Calculated properties

compound, space group, case, functional, remark, result
Al3Rh2, P-3m1, "V_Al× (6-fold site), 30-atom cell", DFT-PBEsol, -, mean density of states in a window of roughly ±0.4 eV centred on E_F 0.505 states/eV per atom
PtNi3Cu2Al4, P3m1, "Cd substituting for Al (next to 3 Al, 2 Ni and 3 Pt), 1 in 16", HSEsol, -, mean density of states in a window of roughly ±0.4 eV centred on E_F 0.354 states/eV per atom
Pd4ZrMg3, P4/mmm, -, mBEEF, -, mean density of states in a window of roughly ±0.4 eV centred on E_F 0.481 states/eV per atom
Ta4V3C7, R-3m, "P substituting for C (site 4 of 4), 4.76% P", DFT-PBEsol, -, mean density of states in a window of roughly ±0.4 eV centred on E_F 0.456 states/eV per atom
Mn2PAs, Pmn21, -, DFT (LDA), -, mean density of states in a window of roughly ±0.4 eV centred on E_F 0.597 states/eV per atom; spin polarisation of the electronic states near the Fermi level -36.36 %; largest single-site spin moment (m_max) 1.735 μ_B
GaCrTaC, P-3m1, "Si_C (next to 6 Cr), 1 in 8", DFT-PBEsol, -, mean density of states in a window of roughly ±0.4 eV centred on E_F 0.642 states/eV per atom; spin polarisation of the electronic states near the Fermi level 0.94 %; net μ_spin per cell 0.371 μ_B; largest single-site spin moment (m_max) 0.178 μ_B
Ni2PdFeN, P4/mmm, "C_N, 1 in 6", DFT-r2SCAN, -, mean density of states in a window of roughly ±0.4 eV centred on E_F 0.722 states/eV per atom; spin polarisation of the electronic states near the Fermi level -51.53 %; net μ_spin per cell 25.26 μ_B; largest single-site spin moment (m_max) 3.058 μ_B
BiLa2O2, I4/mmm, "N_O, 1 in 10", AM05, -, mean density of states in a window of roughly ±0.4 eV centred on E_F 0.176 states/eV per atom
YScAsSe, R3m, "neutral Y vacancy, 52-atom cell", DFT-r2SCAN, -, mean density of states in a window of roughly ±0.4 eV centred on E_F 0.406 states/eV per atom
α-Al8Cr5, -, -, DFT-r2SCAN, doubtful, mean density of states in a window of roughly ±0.4 eV centred on E_F 0.478 states/eV per atom; spin polarisation of the electronic states near the Fermi level -4.54 %; largest single-site spin moment (m_max) 2.942 μ_B
B2 AlRu, -, "Sb_Ru, 1 in 16", r²SCAN+rVV10, -, mean density of states in a window of roughly ±0.4 eV centred on E_F 0.561 states/eV per atom
Y2CSe, P63/mmc, -, DFT-PBEsol, -, mean density of states in a window of roughly ±0.4 eV centred on E_F 0.135 states/eV per atom
Zn2Ca2SrSi2, R-3m, "Sr_Ca×, 28-atom cell", DFT-HSE06, -, mean density of states in a window of roughly ±0.4 eV centred on E_F 0.299 states/eV per atom
Al9CuNiPt4, P1, "V_Al× (site 5 of 9), 45-atom cell", DFT-HSE06, -, mean density of states in a window of roughly ±0.4 eV centred on E_F 0.377 states/eV per atom
TaCr2, Fd-3m, -, DFT-PBEsol, -, mean density of states in a window of roughly ±0.4 eV centred on E_F 1.056 states/eV per atom
SnCu4Ba2Ge3, P-4m2, "Cu_Ge× (4-fold site), 30-atom cell", BEEF-vdW, -, mean density of states in a window of roughly ±0.4 eV centred on E_F 0.508 states/eV per atom
ZrHfN, P3m1, "F_N, 1 in 9", WC, -, mean density of states in a window of roughly ±0.4 eV centred on E_F 0.706 states/eV per atom
InAl5N5P, P3m1, -, MS-PBEl, -, mean density of states in a window of roughly ±0.4 eV centred on E_F 0.043 states/eV per atom
Sn3YLa4, I4/mcm, -, r²SCAN+SOC, -, mean density of states in a window of roughly ±0.4 eV centred on E_F 0.999 states/eV per atom
GaAu2Ba5, I4/mcm, "Au_Ga×, 32-atom cell", DFT-r2SCAN, -, mean density of states in a window of roughly ±0.4 eV centred on E_F 0.965 states/eV per atom
GaNi2S3, Cc, "Ga_Ni× (site 2 of 2), 36-atom cell", DFT-r2SCAN, -, mean density of states in a window of roughly ±0.4 eV centred on E_F 0.706 states/eV per atom
Zn3AuIr2, C2/m, "In_Zn (8-fold site), 1 in 12", DFT-r2SCAN, -, mean density of states in a window of roughly ±0.4 eV centred on E_F 0.217 states/eV per atom
Al6Ni3CoRu2, P3m1, -, DFT-r2SCAN, -, mean density of states in a window of roughly ±0.4 eV centred on E_F 0.463 states/eV per atom
Co2AuSn, Pmmm, under +1% of biaxial strain in the (100) plane ({110} on the underlying tetragonal axes), HISS, doubtful: it relaxed to a cell whose proportions differ from the given one's by over 8%, mean density of states in a window of roughly ±0.4 eV centred on E_F 0.227 states/eV per atom; spin polarisation of the electronic states near the Fermi level -3.76 %; largest single-site spin moment (m_max) 2.006 μ_B